CdSb-type ZnAs, (001) surface | band alignment (HSE06, as a correction to r²SCAN+rVV10) (remark: edges about 0.4 eV higher on a face of like energy) | margin for making hydrogen at pH 7 by HSE06 0.13 eV | margin for making oxygen at pH 7 by HSE06 -0.44 eV | limiting margin for splitting neutral water by HSE06 at the most stable face -0.44 eV
FeZn (Pm$\bar{3}$m, cubic), no spin | r2SCAN meta-GGA | formation energy 0.7 eV per atom
Sc$_3$S$_2$ (R$\bar{3}$m, rhombohedral) | r2SCAN meta-GGA (remark: the magnetic order is undecided) | net magnetic moment 0.2 μB per atom
Zr4Pd2N (Fd-3m), (210) surface | r2SCAN meta-GGA | surface energy 2.1 J/m²
Sr$_4$Nb$_3$O$_{10}$ (I4/mmm, tetragonal), (001) surface | r2SCAN meta-GGA | work function 2.1 eV
ordered Ba$_{0.5}$Sr$_{0.5}$O (R$\bar{3}$m, rhombohedral), silicon interstitial (Si$_{i}$) | r2SCAN meta-GGA (remark: may include the filling of a band) | binding energy of one added Si atom -4.10 eV
D019 Fe$_3$Ge | r2SCAN meta-GGA | shear modulus 56 GPa | Young's modulus 147 GPa
Al4SiC4 (Pnma) | r2SCAN meta-GGA | electrons' distance to the next band at their edge 0.00 eV | holes' least distance to the next band, among the states near their edge 0.00 eV | hole mass in the lightest direction 0.53 mₑ | hole mass in the heaviest direction 16.33 mₑ | distance from the holes' edge to the other spin's 0.00 eV | holes' distance to the next band at their edge 0.03 eV
Mn$_4$FeAl$_5$ (P4/mmm, tetragonal) | r²SCAN, from the Fermi surface | mean plasma frequency 3.06 eV
ordered Cd$_{0.25}$Zn$_{0.75}$O (Pmn2$_1$, orthorhombic) | r2SCAN meta-GGA | volume 13 Å³ per atom
MgHg3S4 (P-43m) | r2SCAN meta-GGA | volume 25 Å³ per atom
Na3Sr9Rh2 (P-3m1) | r2SCAN meta-GGA | mean energy of a set of vacancies 1.17 eV
Y$_{24}$Al$_7$MoO$_{48}$ (P1, triclinic), ($\bar{1}$11) surface | r2SCAN meta-GGA | surface energy 1.1 J/m²
CaNb$_2$O$_6$ (Pbcn, orthorhombic) | HSE06 hybrid DFT | calculated band gap 5.3 eV
Pt$_2$Al (Pnma, orthorhombic) | RPBE | adsorption energy of H by RPBE -0.354 eV
Y$_5$SnS$_4$ (I4/m, tetragonal) | r²SCAN+rVV10 | formation energy -2.0 eV per atom